Compound & System & Method & Remark & Result \\
\hline
amorphous ternary oxide containing indium and zinc in a mole ratio of 1 to 1 & In atom (bonded to 5 O; 2.56 Å from the defect) at an O vacancy (charge +2; the missing O was bonded to 4 In; nearest metals In at 2.1 Å, In at 2.3 Å, In at 2.3 Å, In at 2.6 Å and Zn at 3.0 Å) & LAK on r2SCAN geometries & such values missed their lab check, which had only other elements; a learned potential made the glass & ¹¹⁵In NMR quadrupolar coupling parameter C_Q 292 MHz \\
2-atom Ag cluster on TiN(111) terminated by a complete NH layer at the positions of the next N layer & most stable isomer not lying flat on the surface & r2SCAN+rVV10 & an idealized termination & shortest intracluster Ag–Ag distance 2.54 Å; shortest bond length to surface H 2.25 Å; net Bader charge of the cluster -0.06 e; sum of the Hirshfeld spin moments of the cluster atoms 0.0 μ_B; adhesion energy relative to the free cluster frozen in its supported geometry (positive = bound) 0.99 eV \\
a-SiO$_2$ with 1.4 free OH/nm² & one impact of a neutral 25 eV Ar atom, incident along the normal, aimed at a point 0.1 Å from the middle of the widest gap between the top atoms, on a line that passes 0.78 Å from O 3.4 Å below the top and 1.48 Å from Si 3.7 Å below the top, slab at 0 K, depths below the host's highest atom, negative above it & r2SCAN molecular dynamics & the total energy wasn't well conserved; one trajectory, not a mean; a learned potential made the glass & potential energy change ΔV at 299.3 fs along the trajectory 7.52 eV \\
Al(CH$_3$)$_2$Cl adsorbed on the Al-terminated Al$_3$Ti(110) surface & - & r2SCAN+rVV10//rev-vdW-DF2 & the same calculation in rev-vdW-DF2 missed its lab check on binding energies; an adsorbate has partly split; some starts fell apart, so it may be short-lived & harmonic free energy of adsorption at 10 Pa and 200 °C 0.20 eV; harmonic free energy of adsorption at 10 Pa and 300 °C 0.46 eV; harmonic free energy of adsorption at 10 Pa and 400 °C 0.72 eV \\